Simulation summary

[GFN1-xTB (tight binding)] Mo6SbS8 in R-3: density of states within about 0.4 eV of the Fermi level = 0.520 states/eV per atom
[r²SCAN] kesterite Cu2NiSnSe4: density of states within about 0.4 eV of the Fermi level = 0.624 states/eV per atom